Calculated properties

DFT (PBE) run on Bi4AsO4Br (C2/m), -1% biaxial strain in the (001) plane (remark: doubtful: the gap is so narrow that the bands may be crossed or inverted) finished: calculated smallest valence-to-conduction band gap at the same k-point = 0.176 eV